First-principles data

Ag₄Au₂Ga (Cmmm) | r2SCAN | mean Bader basin volume (Ag): 18.6 Å³ | mean Bader basin volume (Au): 20.5 Å³ | mean Bader basin volume (Ga): 13.2 Å³
CsK₂At₃ (P3̄m1) | r²SCAN+rVV10 | mean Bader basin volume (Cs): 42.4 Å³ | mean Bader basin volume (K): 23.8 Å³ | mean Bader basin volume (At): 69.8 Å³
HfAgGa₂ (P4/mmm) | r2SCAN | mean Bader basin volume (Hf): 14.7 Å³ | mean Bader basin volume (Ag): 19.0 Å³ | mean Bader basin volume (Ga): 17.4 Å³
Ba₂Pt₆GeAs (R3̄m) | r2SCAN | mean Bader basin volume (Ba): 25.4 Å³ | mean Bader basin volume (Pt): 22.8 Å³ | mean Bader basin volume (Ge): 14.4 Å³ | mean Bader basin volume (As): 15.2 Å³
La₅Co₂Au₂ (P1̄) | r2SCAN | mean Bader basin volume (La): 24.7 Å³ | mean Bader basin volume (Co): 24.1 Å³ | mean Bader basin volume (Au): 33.3 Å³
RbSiHSe₃ (C2/m) | r²SCAN+rVV10 | mean Bader basin volume (Rb): 29.3 Å³ | mean Bader basin volume (Si): 8.2 Å³ | mean Bader basin volume (H): 4.7 Å³ | mean Bader basin volume (Se): 36.4 Å³
NiRh₃Pt₄ (I4/mmm) | r2SCAN | mean Bader basin volume (Ni): 10.0 Å³ | mean Bader basin volume (Rh): 13.6 Å³ | mean Bader basin volume (Pt): 15.8 Å³
C₁₆H₁₂N₂O₆Zn (P1̄) | r²SCAN+rVV10 | mean Bader basin volume (N): 13.4 Å³ | mean Bader basin volume (H): 4.8 Å³ | mean Bader basin volume (Zn): 10.0 Å³ | mean Bader basin volume (C): 10.1 Å³ | mean Bader basin volume (O): 17.5 Å³
Ca2MgRu2 (Immm) | r2SCAN | mean Bader basin volume (Ca): 15.1 Å³ | mean Bader basin volume (Mg): 8.8 Å³ | mean Bader basin volume (Ru): 35.2 Å³
Y₂Ge (Cmcm) | r2SCAN | mean Bader basin volume (Y): 21.4 Å³ | mean Bader basin volume (Ge): 36.9 Å³
Ti3AuC (Cmcm) | r2SCAN | mean Bader basin volume (Ti): 10.7 Å³ | mean Bader basin volume (Au): 27.0 Å³ | mean Bader basin volume (C): 13.8 Å³
MoMnCo4 (F-43m) | r2SCAN | mean Bader basin volume (Mo): 15.1 Å³ | mean Bader basin volume (Mn): 11.3 Å³ | mean Bader basin volume (Co): 11.5 Å³